Calculated properties

r2SCAN run on monoclinic Zr2GaSeS3 (space group C2/m) (remark: doubtful: it includes the strain energy of another functional's geometry) finished: energy relative to the composition-weighted average of Zr2GaSe4 and Zr2GaS4 in their P2/m forms = 2.234 meV per atom